r²SCAN and HSE06 run on Eu(SCN)2 in C2/c finished: highest infrared-active longitudinal optical mode frequency = 2107 1/cm
r²SCAN+rVV10 and r²SCAN run on Se2S in C2 (remark: signs depend on the cell's orientation) finished: piezoelectric matrix element e34 (stress-charge form) = 0.15 C/m², piezoelectric matrix element e36 (stress-charge form) = 0.03 C/m²
r²SCAN+rVV10 run on Ba5CrN5 in C2/m, at 300 K finished: median velocity of phonons carrying heat along the worst-conducting direction = 1.1 km s⁻¹, median lifetime of phonons carrying heat along the worst-conducting direction = 36 ps
r²SCAN with spin–orbit coupling run on magnesium tungsten nitride (Mg3WN3) in Cmcm (remark: The undoped crystal's own electrons and holes change the coefficient by 10 μV/K or more up to 10²⁰ per cm³ at 300 K, up to 10²⁰ at 600 K and up to 10²¹ at 900 K, and the second set's often at heavier doping and lower temperature too. Those values, of which some even have their sign reversed, hang on the overlap, and on giving electrons and holes the same relaxation time. r2SCAN can close a real gap) finished: σaa/τ at zero doping and T = 300 K = 4.8 ×10¹⁸ per Ω m s, σaa/τ at zero doping and T = 600 K = 4.7 ×10¹⁸ per Ω m s, σaa/τ at zero doping and T = 900 K = 4.5 ×10¹⁸ per Ω m s, σbb/τ at zero doping and T = 300 K = 5.8 ×10¹⁸ per Ω m s, σbb/τ at zero doping and T = 600 K = 5.5 ×10¹⁸ per Ω m s, σbb/τ at zero doping and T = 900 K = 5.4 ×10¹⁸ per Ω m s
HSE06 with spin–orbit coupling run on strontium calcium molybdenum oxide (Sr2CaMoO6) in Pmmn, electron transport finished: Seebeck coefficient S at T = 600 K and doping concentration 1e+18 cm⁻³ = -715 μV/K, Seebeck coefficient S at T = 600 K and doping concentration 1e+19 cm⁻³ = -517 μV/K, Seebeck coefficient S at T = 600 K and doping concentration 1e+20 cm⁻³ = -322 μV/K, Seebeck coefficient S at T = 600 K and doping concentration 1e+21 cm⁻³ = -147 μV/K
r²SCAN+rVV10 run on rubidium sodium gold arsenide (RbNa2Au3As2) in R-3m, at 300 K finished: heat-carrier mean free path (median) = 7.8 nm, median velocity of the phonons responsible for heat conduction = 1.3 km s⁻¹, thermal-conductivity-weighted median phonon lifetime = 6.2 ps
r²SCAN+rVV10 and r²SCAN run on CsK2Sb (potassium cesium antimonide) in Fm-3m finished: Fröhlich polaron coupling constant for holes = 3.78, hole polaron binding energy = 50 meV, polaron effective mass mp* (holes) = 4.4 m_e, mean LO phonon frequency ωLO = 13 meV
r²SCAN run on Ba2O10Ta2Te in Pbca, at 300 K finished: lattice contribution to the thermal conductivity along a within one grain of size 100 nm = 2.3 W/(m K), κL along b in a single 100 nm grain = 1.2 W/(m K), lattice thermal conductivity κL of an individual 100 nm crystallite along the c axis = 1.8 W/(m K)